DD-PBE0 on HSE06 geometries gives Na_Zn-V_O in wurtzite zinc(II) oxide [P6₃mc, #186] (charge 0, spin 1/2, about Cs symmetry, nucleus: O with 4 Zn at 1.94 to 1.99 Å, 1.94 Å from the atom with the most spin, mean of 2 alike) (remark: this charge is never the stable one) a ¹⁷O isotropic hyperfine coupling constant of -21.6 MHz, an anisotropic part b of the ¹⁷O hyperfine interaction (A∥ = a_iso + 2b) of -4.16 MHz, a ¹⁷O nuclear quadrupole coupling e²Qq/h of -0.83 MHz and a local spin population from Voronoi analysis of 0.027 electrons.